Calculated properties

Calculations on Ni2CuSb (space group Fm-3m) with r²SCAN yield a reflectance dip wavelength of 640 nm and a reflectivity at the dip wavelength of 26 %.

Calculations on Sr2Cu4AsP3 (space group P-4m2, No. 115) with r²SCAN yield a reflectance dip wavelength of 540 nm and a reflectivity at the dip wavelength of 25 %.

Calculations on Na2CoTe2F (space group P-3m1, No. 164) with r²SCAN yield a reflectance dip wavelength of 420 nm and a reflectivity at the dip wavelength of 23 %.

With r²SCAN, we obtain for Sr2Pd3In6 (space group P-62m, No. 189) a reflectance dip wavelength of 410 nm and a reflectivity at the dip wavelength of 43 %.

With r²SCAN, we obtain for Sc2NbN3 (space group Pnma, No. 62) a reflectance dip wavelength of 460 nm and a reflectivity at the dip wavelength of 12 %.

Calculations on Nb5Sb (space group Cmmm, No. 65) with r²SCAN yield a reflectance dip wavelength of 440 nm and a reflectivity at the dip wavelength of 50 %.

Calculations on Y3Se4 (space group C2/m, No. 12) with r²SCAN+rVV10 yield a reflectance dip wavelength of 740 nm and a reflectivity at the dip wavelength of 7 %.

Calculations on WIrB4 (space group P-6m2) with r²SCAN yield a reflectance dip wavelength of 630 nm and a reflectivity at the dip wavelength of 35 %.

With r²SCAN, we obtain for Fe6GeSi (space group P4/mmm, No. 123) a reflectance dip wavelength of 740 nm and a reflectivity at the dip wavelength of 58 %.

With r²SCAN, we obtain for SrIr2Zn2B (space group P4/mmm) a reflectance dip wavelength of 560 nm and a reflectivity at the dip wavelength of 35 %.

Calculations on AuNb2Se6 (space group C2/m, No. 12) with r²SCAN+rVV10 yield a reflectance dip wavelength of 400 nm and a reflectivity at the dip wavelength of 35 %.

Calculations on LiMg2Rh (space group Fm-3m, No. 225) with r²SCAN yield a reflectance dip wavelength of 430 nm and a reflectivity at the dip wavelength of 51 %.

Calculations on ScAl2Si (space group I4/mmm, No. 139) with r²SCAN yield a reflectance dip wavelength of 620 nm and a reflectivity at the dip wavelength of 58 %.

With r²SCAN, we obtain for Mg2NiZn2 (space group Ibam, No. 72) a reflectance dip wavelength of 460 nm and a reflectivity at the dip wavelength of 66 %.

With r²SCAN, we obtain for TiTa4Mo (space group C2/m, No. 12) a reflectance dip wavelength of 520 nm and a reflectivity at the dip wavelength of 46 %.

With r²SCAN, we obtain for Ba3Mg2Au4Zn2 (space group P-3m1, No. 164) a reflectance dip wavelength of 550 nm and a reflectivity at the dip wavelength of 61 %.

With r²SCAN, we obtain for Sr3Ca2Al9 (space group R-3m, No. 166) a reflectance dip wavelength of 630 nm and a reflectivity at the dip wavelength of 54 %.

Calculations on SrCaSn2As2 (space group P4mm, No. 99) with r²SCAN+rVV10 yield a reflectance dip wavelength of 740 nm and a reflectivity at the dip wavelength of 36 %.

Calculations on MgRu2Sb2 (space group I4/mmm, No. 139) with r²SCAN yield a reflectance dip wavelength of 450 nm and a reflectivity at the dip wavelength of 37 %.

With r²SCAN, we obtain for EuIr2Si2 (space group I4/mmm, No. 139) a reflectance dip wavelength of 400 nm and a reflectivity at the dip wavelength of 34 %.

With r²SCAN, we obtain for Y3RuRh2 (space group Cmmm) a reflectance dip wavelength of 420 nm and a reflectivity at the dip wavelength of 35 %.

With r²SCAN, we obtain for LaGa5 (space group I4/mmm, No. 139) a reflectance dip wavelength of 520 nm and a reflectivity at the dip wavelength of 59 %.

Calculations on HgPtO2 (space group R-3m, No. 166) with r²SCAN yield a reflectance dip wavelength of 450 nm and a reflectivity at the dip wavelength of 23 %.

With r²SCAN, we obtain for MgNi3N (space group Pm-3m, No. 221) a reflectance dip wavelength of 520 nm and a reflectivity at the dip wavelength of 36 %.

With r²SCAN, we obtain for Ta2MnCo9 (space group P4/mmm, No. 123) a reflectance dip wavelength of 720 nm and a reflectivity at the dip wavelength of 57 %.

With r²SCAN, we obtain for Mg2Ir3Si (space group R-3m, No. 166) a reflectance dip wavelength of 450 nm and a reflectivity at the dip wavelength of 54 %.

Calculations on Ta3Al3B (space group Fd-3m, No. 227) with r²SCAN yield a reflectance dip wavelength of 430 nm and a reflectivity at the dip wavelength of 47 %.

Calculations on V3S4 (space group P63/m) with r²SCAN yield a reflectance dip wavelength of 600 nm and a reflectivity at the dip wavelength of 29 %.

Calculations on Ti2MoNi (space group P4/mmm) with r²SCAN yield a reflectance dip wavelength of 400 nm and a reflectivity at the dip wavelength of 53 %.

With r²SCAN, we obtain for VMo2 (space group C2/m) a reflectance dip wavelength of 390 nm and a reflectivity at the dip wavelength of 54 %.

With r²SCAN, we obtain for TiCoPdGa (space group F-43m, No. 216) a reflectance dip wavelength of 700 nm and a reflectivity at the dip wavelength of 45 %.

With r²SCAN, we obtain for RuAu2Zn5 (space group I4/mmm, No. 139) a reflectance dip wavelength of 480 nm and a reflectivity at the dip wavelength of 47 %.